| Compound | Space group | Case | Theory | Remark | Result |
|---|---|---|---|---|---|
| bare α-Al2O3(0001) | - | band of the Al-N stretch of N bonded to Al and two C (mixed with the motion of the slab's own bonds; symmetric N-C stretch of CH3 bonded to N; one mode per cell) at the reacting site after the step SiMe2(NMe2)2 → SiMe2(NMe2)* + NMe2*, 1.4 nm² cell | rev-vdW-DF2 | not checked against measurements; other bonds also changed, which the equation doesn't show; the product may have lower forms; less sure, as it couples to atoms that were held | infrared intensity (per cell, field normal to the surface) 34 km/mol |
| La2O3 (0001) (hexagonal, hydroxylated, 10.0 OH/nm²) | - | reaction O-Zr(NMe2)3* + H2O → O-Zr(NMe2)2(OH)* + HNMe2 (co-reactant's ligand exchange; following O-H* + Zr(NMe2)4 → O-Zr(NMe2)3* + HNMe2; the grafted Zr is bonded to one O and two OH of the surface), 1.20 nm² surface cell | r2SCAN+rVV10 | - | zero-point correction to the adsorption energy before reaction 0.08 eV; zero-point correction to the reaction energy (from the separated reactants to the separated products) 0.08 eV |
| single Sb-for-Ti substitution 2.8 Å deep in the Si/Ti-terminated C54-TiSi2(131) slab | - | Sb relaxes to an off-site position, axes chosen so that a < b < c | rev-vdW-DF2 | this method missed its lab check on pure metals; a host atom moved far off its site | substitution energy (Sb taken from gaseous SbH3 minus 3/2 H2, Ti returned to solid Ti) 2.98 eV; segregation energy (from the like site 4.6 Å deep, negative if this site is favored) -0.10 eV |
| interstitial Ga in amorphous SiBCN containing 8% H | - | q = +1, mean over supercells | r2SCAN | the glass is a bond-switching model | Bader charge of Ga (at the transition state of migration) 0.68 e; strain energy of the glass (at the transition state of migration) 0.14 eV |
| diamond(111), with one H on each top C atom | - | ordered monolayer of the alkyne C14H26 (C-H* + R-C≡CH → C-CH=CHR*, R = dodecyl), 3.65 molecules per nm², 1 per cell | r2SCAN+rVV10 on rev-vdW-DF2 geometries | this kind of calculation missed its lab check; such changes were mostly too negative | change in work function on coating (the step in the vacuum level, with no band bending) -0.43 eV |
| a-Si:H with 10 at.% H (H12Si108 model) | - | reaction Si-H + HCl → Si-Cl + H2 of one molecule with one Si-H bond, at a 1.5 Å bond chosen as representative, where the Si under attack has one H neighbor at 1.50 Å and three Si at 2.38, 2.39 and 2.41 Å, and the leaving H is bound to 1 Si | transition-state theory on r2SCAN+rVV10 | not checked against measurements; a learned potential made the glass; some cells of the glass have a lower form; may be several orders of magnitude too high; no tunnelling or back reaction | log10 of the rate per bond in s⁻¹ (in equilibrium with the gas at 1 bar, 25 °C) -15.7 |
| interstitial H near the interface of pseudomorphic Al0.25Ga0.75As on GaAs(001) | - | 5.6 Å into the Al0.25Ga0.75As from interface 1, bonded to 1 As + 1 Ga at charge +1, bonded to 1 Al at charge -1 | HSE06 | one site in one model; this method missed its lab check | isotropic As-75 hyperfine coupling of the atom with the most spin (charge state 0) 309.8 MHz |
| surface-hydroxylated m-HfO2(-111) (2.3 OH_t and 2.3 OH_br per nm²) | - | O atom (in C8H19HfO3; bonded to C and Hf, and to Hf of the surface) of the adsorbed product of the step O-Hf(OtBu)3* + H2O → O-Hf(OH)(OtBu)2* + tBuOH (earlier: Hf(OtBu)4 binds at O-H and loses OtBu as tBuOH), surface coverage 0.76 nm⁻² | PBEsol ΔSCF on r2SCAN+rVV10 geometries | its lab check passed, but had no case like this; the product may have lower forms | core-level O 1s binding energy (from the vacuum level of the adsorbate-free surface, calibrated to one measured line) 536.80 eV; core-level O 1s binding-energy shift (relative to the substrate's own line) 1.45 eV |
| gaseous SiF3(NCO) | - | name: trifluoro(isocyanato)silane | G0W0@ωB97X-D3(BJ)//ωB97X-D3(BJ) | - | binding energy of occupied level 7 (counted from the highest, with levels of like energy grouped) 18.9 eV; binding energy of occupied level 8 (counted from the highest, with levels of like energy grouped) 19.8 eV |
| single interstitial Mo atom in a-As2Se3 | - | charge state q = +2, lowest-energy site per supercell, averaged over supercells | r2SCAN | a learned potential made the glass; the guest binds to a flaw of the glass in some cells | Bader charge of Mo 1.14 e; net spin moment 0.0 μB |
| [As(C2O4)2(OH)2]⁻ dissolved in water | - | octahedral, singlet, ligand bound by 4 carboxyl O; ligand, in any protonation state: oxalate | ωB97M-V/SMD//B3LYP-D4 with 12 explicit outer waters | - | total intrinsic atomic orbital charge on the outer waters -0.11 e |
| amorphous Ga-Zn oxide (Ga:Zn = 1:2) | - | O atom (neighbours Ga at 1.89 Å (which has 5 O), Zn at 1.96 Å (3 O), Zn at 1.97 Å (4 O), Zn at 2.02 Å (4 O); 2.76 Å from the defect) at an O vacancy holding one H (charge +1; as H on metal; the missing O was bonded to 1 Ga and 2 Zn; nearest metals Ga at 1.7 Å, Zn at 1.9 Å, Zn at 3.3 Å, Zn at 3.3 Å and Ga at 3.3 Å) | r2SCAN | such values missed their lab check; a learned potential made the glass | quadrupole coupling C_Q of ¹⁷O 3.01 MHz; field-gradient asymmetry η 0.83 |
| SiMe3(NMe2) adsorbed on GaN(0001), with H on three in four of the top Ga atoms | - | undissociated, 0.95 molecules/nm² | r2SCAN+rVV10 | the slab has an unscreened polarization field | deformation energy of the surface 0.22 eV; deformation energy of the adsorbate 0.29 eV; interaction energy of the deformed adsorbate and surface -1.56 eV; nonlocal dispersion term of the adsorption energy -0.44 eV |
| ZnO(0001) (wurtzite, hydroxylated, 5.6 bridging OH/nm²) | - | C atom (in C3H9Sn; bonded to 3 H and Sn; one of 3 alike) of the adsorbed product of the step O-H* + SnMe4 → O-SnMe3* + CH4, surface coverage 0.92 nm⁻² | r2SCAN on r2SCAN+rVV10 geometries | the slab has an unscreened polarization field; the product may have lower forms | Bader charge of C (ground state) -0.42 e; Bader charge of C (with the core hole, counting its charge) -1.21 e; adsorbate's gain of Bader electrons with the core hole (which overstates the charge transfer) 0.16; range of the initial-state C 1s shifts over the like atoms (highest less lowest) 0.05 eV |
| a-InGaZnO (In:Ga:Zn = 10:1:1) | - | O atom (bonded to 3 In; 3.11 Å from the defect) at an O vacancy holding one H (charge -1; as H on metal; the missing O was bonded to 4 In; nearest metals In at 2.0 Å, In at 2.0 Å, In at 2.5 Å, In at 2.5 Å and Zn at 3.4 Å) | r2SCAN | such values missed their lab check; a learned potential made the glass; it may ionize in a larger cell; metals trap two of the electrons, and in HSE06 such forms are almost never as stable as charge +1 | quadrupole coupling C_Q of ¹⁷O 4.02 MHz; field-gradient asymmetry η 0.12 |
| dried amorphous SiO2 surface with strained, exposed Si and a free OH density of 1.4 nm⁻² | - | Si atom (bonded to 3 O and C) of intact adsorbed (3-aminopropyl)triethoxysilane, surface coverage 0.69 nm⁻² | r2SCAN+rVV10 | one small patch, and a learned potential made the glass; the surface is metastable, as it has a lower form | shortest bond length Si-O 1.63 Å; longest bond length Si-O 1.65 Å; bond length Si-C 1.84 Å; height above the adsorbate-free surface's top heavy atom 1.1 Å |
| Os adatom on Zn(0001) | - | - | RPBE | the same calculation in r2SCAN+rVV10 missed its lab check on barriers; the adatom is partly embedded, or the surface buckles under it | hopping diffusion barrier in the easiest direction 1.206 eV |
| O-vacancy defect close to the Al2O3 (amorphous)/SnO(001) heterointerface | - | within a-Al2O3, 0.8 Å beyond interface 2, first shell of 2 Al | TASK | one site in one model; includes a wider rearrangement of the stack; not converged with the cell's size; a lower structure may be missing; the same calculation in HSE06 missed its lab check | effective correlation energy U (charge +1) -0.92 eV |
| a shorted capacitor of polar (Pca21) Hf0.5Zr0.5O2 (001) between Mo(110) electrodes | - | 8 cation planes thick, ordered alloy, bcc Mo strained to fit the film, abrupt single-domain model, polarization counted from cubic fluorite, with 1/2 O removed and 1/2 N added for each outermost cation at its top interface, polarized away from the top interface | RPBE on r2SCAN+rVV10 geometries | not checked against measurements | out-of-plane electric field in the film (negative if it opposes the polarization) 0.5 MV/cm |
| first saddle point along the reaction coordinate for Ge–O cleavage by HF2⁻ in water (GeO2 modeled as a Ge(OH)3-OGe(OH)3 cluster) | - | 2 further explicit waters, etchant at 1 mol/L, associative path; at this point: Ge-F forms and H transfer | ωB97M-V/SMD//B3LYP-D4 | - | Ge-O Wiberg bond order (bond to the leaving group) 0.72; intrinsic atomic orbital charge on the central Ge 1.75 e; intrinsic atomic orbital charge on the leaving O -0.94 e; Ge-F Wiberg bond order (forming bond) 0.20 |
| zinc-blende Si0.5Ge0.5 | - | point defect Re_Si, an ordered alloy, charge 0, spin 1/2, about D2d symmetry, nucleus: Ge with 4 Si at 2.40 Å, 6.05 Å from the atom with the most spin, mean of 4 alike | r2SCAN on HSE06 geometries | the isotropic part lacks core polarization | isotropic ⁷³Ge hyperfine coupling a 0.75 MHz; axial ⁷³Ge hyperfine coupling b (A∥ = a + 2b) 0.16 MHz |
| yttrium aluminum nitride (YAl3N4) | Cm | point defect C_i, chemically ordered alloy | DD-RSH-CAM | a lower state may be missing; this method missed its lab check on levels | zero phonon line (hole capture at charge +1) 2.13 eV; relaxation energy (hole capture at charge +1) 0.99 eV; emission peak if radiative (hole capture at charge +1) 1.14 eV; emission width at 300 K (hole capture at charge +1) 0.88 eV |
| rhodium monosilicide (RhSi) | Pnma | point defect Cl_i, competing low-energy geometry, Cl_Si plus the kicked-out Si in an off-lattice position, Cl coordination: 6 Rh + 1 Si, d(Cl–nearest ideal Si site) = 0.48 Å | r2SCAN+rVV10 on rescaled r2SCAN geometries | not checked against measurements | relative energy (above r2SCAN's most stable site, which has Cl next to 4 Rh and 3 Si, host Si displaced off the lattice sites; without zero-point energy) 0.05 eV |
| thermally activated ALD of PtSi using Pt(CH2CHCH2)2/SiH3N(CH3)2 cycles on PtSi(011) terminated by silicon (cell edges b < a < c) | - | doses: 10 Pa for 2 s then 100 Pa for 10 s, with 5 s purges | a mean-field microkinetic model on optB88-vdW//rev-vdW-DF2 (worse than guessing on published processes) | this model missed its lab check; growth from the precursor alone may be false; the model has no sink for the precursor's carbon, so any that stays limits growth; saturation is unsure, as dense layers rebuild the surface; a dose's limit may be the assumed depth at some temperatures; near this end, the deposit may be partly another silicide or the metal | lowest temperature of the ALD window (scanned from 50 to 400 °C) 100 °C |
| indium zinc oxide (amorphous, 2 In per 1 Zn) | - | O atom (bonded to 4 In; 3.95 Å from the defect) at interstitial H (charge +1; as a hydroxyl; nearest metals In at 2.6 Å, Zn at 2.6 Å, In at 2.7 Å, In at 2.7 Å and In at 3.0 Å) | r2SCAN | not checked against measurements; a learned potential made the glass; includes a lasting rearrangement of the glass; without the cell's charged background, about 0.2 eV higher per unit of positive charge; with the core hole its sign may differ | initial-state O 1s binding-energy shift (relative to its element's mean in the defect-free film) -0.08 eV; initial-state O 1s binding-energy shift (relative to the same atom without the defect) -0.61 eV |
| cubic gallium(III) arsenide | - | Te_As-C_As, charge state 0 | r2SCAN | - | Bader charge of Ga (mean over 2 atoms 5.1 Å from the defect's centre) 0.67 e; Bader charge of As (mean over 4 atoms 5.2 Å from the defect's centre) -0.68 e; Bader charge of As (one atom 5.9 Å from the defect's centre) -0.67 e; Bader charge of As (one atom 6.1 Å from the defect's centre) -0.66 e |
| IGZO (ZnInGaO4) | R3m | point defect As_O, 1 × 10²⁰ cm⁻³ defects of charge -1 on oxygen sites surrounded by 1 Ga and 3 Zn, ordered structural model, phonon scattering by carriers ignored | HSE06 (partly with r2SCAN force constants) + T-matrix and Boltzmann transport | the same calculation in r2SCAN missed its lab check on dopants that give free carriers; the defect's scattering is probably a little low; the change in the bonds probably reaches beyond the atoms calculated; the real, disordered material conducts heat much less well | mean phonon-defect scattering rate from the force-constant change alone (0.5 THz) 0.031 ns⁻¹; mean phonon-defect scattering rate from the force-constant change alone (1 THz) 0.62 ns⁻¹; mean phonon-defect scattering rate from the force-constant change alone (1.5 THz) 5.2 ns⁻¹; mean phonon-defect scattering rate from the force-constant change alone (2 THz) 37 ns⁻¹; mean phonon-defect scattering rate from the force-constant change alone (3 THz) 74 ns⁻¹; mean phonon-defect scattering rate from the force-constant change alone (4 THz) 81 ns⁻¹ |
| addition reaction Nb((CH3)3CN)(N(CH3)2)3(g) + CH3OH(g) → Nb((CH3)3CNH)(N(CH3)2)3(CH3O)(g) | - | - | ωB97M-V//ωB97X-D3(BJ) | not checked against measurements | activation enthalpy at 298 K (from separated reactants, singlet path) 17.6 kJ/mol |
| AlAs | F-43m | Fe on Al's site at the Al core of the 90° Shockley partial, Burgers vector 1/6⟨112⟩, line along ⟨110⟩, glide plane (111), core structure: glide set, with the double-period reconstruction, one defect per 16.1 Å of line | r2SCAN | - | distance from Fe to its nearest atom (at the core, charge +1) 2.37 Å; Löwdin charge of Fe (at the core, charge +1) 0.98 e; Hirshfeld moment of Fe (at the core, charge +1) 3.38 μB; distance of its best site from the core's centre (charge +1) 0.7 Å; excess Voronoi volume of its best site in the clean core (charge +1) 2.3 % |
| F-terminated Ge(100)-(2×1) (one F per dimer atom) | - | etch step (*Ge)GeF3 + HCl(g) → *GeH + GeClF3(g) (HCl breaking the last Ge-Ge back bond; once the site has reacted with 2 F2), 1.28 nm² surface cell | HSE06-D3(BJ)//r2SCAN+rVV10 with a ωB97M-V cluster correction | r2SCAN+rVV10 missed its lab check on barriers; a better way to the gas may need less; other bonds change too | overall barrier (largest rise from any state to a later one, desorption included) 1.94 eV |
| HCO on the Ru(0001) surface at a 2,4-dimethylpentadienyl precoverage of 1.3 nm⁻² | - | 1.59 nm² cell, dmpd: 2,4-dimethylpentadienyl | r2SCAN+rVV10//rev-vdW-DF2 | the same calculation in rev-vdW-DF2 missed its lab check on clean surfaces; an adsorbed state may be short-lived | formation energy (against CH4(g), H2O(g) and H2(g)) 1.22 eV |
| zinc-blende ZnS(110), with one H2S for each top Zn, a third of them split into SH and H | - | band of the S-H stretch of hydrogen-bonded SH2 bonded to Zn (the higher in wavenumber of 2 such; one mode per cell) at the reacting site before the step S-H* + HfCl4 → S-HfCl3* + HCl, 1.2 nm² cell | PBEsol | not checked against measurements | infrared intensity (per cell, field normal to the surface) 41 km/mol |